Computed values

Ge on Si's site near the interface of SiO2 on Si0.75Ge0.25(001) strained to Si, 3.0 Å into the amorphous SiO2 from interface 1, at a site bonded to 4 O; TASK (remark: one site in one model; shallow levels aren't counted); q (E$_{VBM}$ ≤ E$_F$ ≤ E$_{CBM}$, Si$_{0.75}$Ge$_{0.25}$) 0.00 e